* Ru$_{3}$PtAl$_{4}$ intermetallic (Pmmm), (001) surface: the study of adsorption in the RPA (on RPBE's orbitals and structures) energy of CO on one atom less that at its best other site, in the RPA -0.51 eV